Simulation summary

We ran HSE on YScAs2 in R-3m (on the lattice of YScSb2) and found that its density of states within about 0.2 eV of the Fermi level is 0.031 states/eV per atom. When V5RhSi2 in P-4m2, #115 is calculated with GGA-PBEsol, the lowest optical phonon at the zone centre (negative if imaginary) is 179.2 cm⁻¹, the resistivity from phonons at 300 K (in the basal plane) is 37.23 μΩ cm, the resistivity from phonons at 300 K (along c) is 39.29 μΩ cm, the electron-phonon coupling constant λ is 0.525 and the electrons' mean free path at 300 K is 3.017 nm. When chalcopyrite cadmium germanium diarsenide in I-42d, #122 (+2.4% shear, axes [001] and [110]) is calculated with r²SCAN, the lowest optical phonon at the zone centre (negative if imaginary) is 46.60 cm⁻¹. We ran LDA on YNiGe2 in R-3m and found that its density of states within about 0.2 eV of the Fermi level is 0.329 states/eV per atom and its mean Fermi velocity is 5.988 10⁵ m/s. When Nb5Mo in P4/mmm, #123 is calculated with r²SCAN, the resistivity from phonons at 300 K (in the basal plane) is 15.52 μΩ cm, the resistivity from phonons at 300 K (along c) is 21.17 μΩ cm, the electron-phonon coupling constant λ is 0.956 and the electrons' mean free path at 300 K is 3.734 nm. When Nb6C2ON3 in Cm, #8 (biaxially strained by +2.4% in the (001) plane) is calculated with SevenNet-l3i5 (machine-learned potential) (remark: without LO-TO splitting), the highest zone-center phonon is 663 cm⁻¹. We ran LDA on MgZnTe2 in P-4m2 (-2.4% uniaxial strain along [001]) and found that its volume is 29 Å³ per atom. When La2Pd2Ge in Immm, #71 is calculated with MACE-MPA-0 (machine-learned potential), the shear modulus (Hill average) is 19.33 GPa, the Young's modulus (Hill average) is 53.04 GPa, the Poisson's ratio (Hill average) is 0.372, the longitudinal speed of sound in a polycrystal is 3.431 km/s, the transverse speed of sound in a polycrystal is 1.548 km/s and the elastic Debye temperature is 182.3 K.